First-principles data

Within PBEsol, GeTiO4 in #149 (+0.5% biaxial strain in the (0001) plane) is found to have a calculated smallest valence-to-conduction band gap at the same k-point of 4.082 eV.